Computed values

As2Sn2Te5 [P3m1, no. 156], P3m1-ordered, unlike-pair fraction 21% / DFT-LDA (remark: doubtful: it includes the strain energy of another functional's geometry) / energy relative to the P-3m1 order with 29% unlike pairs: -0.177 meV/atom
Bi2Ge2S5 [P3m1, no. 156], P3m1-ordered, unlike-pair fraction 43% / rev-vdW-DF2 / energy relative to the P-3m1 order with 29% unlike pairs: 18.93 meV/atom